formula; space group; method; volume [Å³ per atom]
Sc2IrRu3As4; C222; PBEsol; 16.5